vacant O site in low-density amorphous InGaZnO4 (mass density 4.75 g/cm³), sample #7 (168 atoms), Fermi level at the CBM, relative to ½O2; hybrid DFT (HSE06) (remark: a learned potential made the glass; not checked against measurements); formation energy of the most stable site plus percolation barrier for migration, charge +2: 4.34 eV
alpha-quartz silica, B_Si defect, charge +1, spin 1, about C2 symmetry, nucleus: B with 4 O at 1.41 to 1.47 Å, part of the defect, 1.47 Å from the atom with the most spin; hybrid DFT (HSE06) (remark: a lower, rearranged state exists; HSE06, which gave the structure, may spread the hole too far; in a test radical the isotropic part was over 25% off the all-electron value); principal ¹¹B hyperfine coupling constant of smallest magnitude: -16.0 MHz; intermediate-magnitude principal value of A(¹¹B): -18.7 MHz; boron-11 HFC principal value (largest in magnitude): -19.7 MHz; core-polarization contribution to the ¹¹B isotropic hyperfine coupling constant: 2.04 MHz
Si(100)-(2×1) with every dimer capped by one OH and one H, the OH groups aligned on one side of the row, C atom (in C6H19N3Sn; bonded to 3 H and N; one of 6 alike) of reacted Sn(NMe2)4 (split into C6H19N3Sn (with H from the slab, on Si) and C2H6N (on Si)), at a coverage of 0.85/nm²; r2SCAN on r2SCAN+rVV10 geometries (remark: other products may be lower); net Bader charge of the carbon atom in the ground state: 0.39 e; Bader charge of C with the core hole (hole charge included): -0.76 e; screening electrons gained by the adsorbate with the core hole (Bader count, which overstates charge transfer): 0.22; initial-state ΔBE(C 1s) range across like atoms (max − min): 0.53 eV
bare a-HfO2 slab, ligand transfer O* + COCl2 → O-COCl* + Cl*, which hands Cl to a top Hf atom (originally bonded to 5 O), 1.19 nm² surface cell; r2SCAN+rVV10 (remark: one patch of a glass that a learned potential made); r(Cl–Hf) for the newly formed bond, product: 2.38 angstrom; r(C–O) for the newly formed bond, product: 1.29 angstrom
polar orthorhombic (Pca21) ZrO2, (111) film at -2% biaxial strain, single domain, axis 1 the long one and 3 along the polarization as counted from fluorite; DFT (LDA) (remark: not checked against measurements); piezoelectric stress coefficient e33: -2.40 C/m²; piezoelectric stress coefficient e31: -0.97 C/m²; piezoelectric stress coefficient e32: -1.93 C/m²; piezoelectric stress coefficient e15: -0.13 C/m²; piezoelectric stress coefficient e24: 0.79 C/m²
bromine adatom on boron-precovered molybdenum (110) (23.2 × 10¹⁴ B atoms/cm²), surface cell area 1.12 nm²; RPBE//rev-vdW-DF2 (remark: the same calculation in rev-vdW-DF2 missed its lab check on clean surfaces); adsorption energy E_ads (negative = bound): -2.21 eV; ΔE_ads relative to the clean surface (positive = weaker adsorption): 1.24 eV
reaction Ru(EtCp)2* → Ru(EtCp)* + (EtCp)* on Ru(10-11); r2SCAN+rVV10//rev-vdW-DF2 (remark: the same calculation in rev-vdW-DF2 missed its lab check; the saddle is mainly another motion than the bond's breaking); activation energy (Ea) relative to the adsorbed reactant state: 1.42 eV; transition-state level on the energy profile, with the gas-phase reactant as zero: -0.65 eV